DFT results

Crystal	Case	Method	Remark	Result
amorphous form of InGaZnO4	Zn atom (bonded to 4 O; 3.72 Å from the defect) at an O vacancy holding one H (charge +1; as H on metal; the missing O was bonded to 2 In and 2 Zn; nearest metals In at 2.0 Å, Zn at 2.2 Å, Zn at 2.2 Å, In at 2.6 Å and Zn at 3.2 Å)	LAK on r²SCAN geometries	such values missed their lab check; a learned potential made the glass; the sign means little, as η is near 1	⁶⁷Zn quadrupolar coupling constant C_Q 16.1 MHz
hydroxylated α-Al2O3(0001), with 15.3 bridging OH per nm²	Al atom (in C2H6AlO; bonded to O and C, and to 2 O of the surface) of the adsorbed product of the step O-AlEt2* + H2O → O-AlEt(OH)* + C2H6 (earlier: AlEt3 monomer binds at O-H and loses Et as C2H6), coverage 0.73 per nm²	r²SCAN on r²SCAN+rVV10 geometries	the product may have lower forms	Bader atomic charge q(Al) in the electronic ground state 2.42 e; q_Bader(Al) with the core hole (hole charge included) 2.73 e; extra electrons in the adsorbate's Bader volumes with the core hole relative to the ground state (overestimate of charge transfer) 0.27
P21/c-phase Hf0.5Zr0.5O2 with 12.5% of cation sites Al, 6.25% of cation sites Ge and 3.12% of O sites vacant to compensate charge	unstressed, disorder represented by a single Hf13Zr13Al4Ge2O62 quasirandom cell	DFT-LDA	not checked against measurements; the polar phase is strongly distorted	ΔE relative to the polar Pca2_1 phase -70.6 meV per formula unit
clean Ru(0001) surface	C atom (in C4H11OSi; bonded to 3 H and Si, and to Ru of the surface) of reacted SiMe3(OEt) (split into C4H11OSi (on Ru) and CH3 (on Ru)), surface coverage 0.99 nm⁻²	r²SCAN+rVV10	other products may be lower	minimum C–H bond length 1.09 Å; C-H bond length (max) 1.13 Å; length of the C–Si bond 1.91 Å; distance from adsorbate C to the bonded surface Ru atom 2.59 Å; height h above the top non-H atom of the adsorbate-free slab 2.6 Å